First-principles data

rev-vdW-DF2//r²SCAN+rVV10 predicts that H/Si(111), coverage 15.6 H nm⁻², adsorbed on the clean 2×2 adatom/rest-atom reconstruction (1.53 nm² cell) (remark: a rebuilt layer, which a real surface needn't reach; r2SCAN+rVV10 missed its lab check on level shifts) has a shift of the vacuum level from the unmodified surface (against the potential deep in the slab) of -0.14 eV.
r²SCAN+rVV10 predicts that amine-functionalized monoclinic HfO<sub>2</sub>(001) with 3.8 NH<sub>2</sub>/nm² and 3.8 OH/nm², both in bridging sites, after HCl adsorption at 3.8 molecules/nm² (1.05 nm² cell) (remark: a rebuilt layer, which a real surface needn't reach; the starting surface has a lower form) has a shift of the vacuum level from the unmodified surface (against the potential deep in the slab) of -0.04 eV.
RPBE//r²SCAN+rVV10 predicts that fluorinated (0001)-oriented α-phase Al<sub>2</sub>O<sub>3</sub> with 15.3 bridging F nm⁻², loaded with 1.5 HF nm⁻² (1.37 nm² cell) (remark: a rebuilt layer, which a real surface needn't reach) has a shift of the vacuum level from the unmodified surface (against the potential deep in the slab) of -0.69 eV.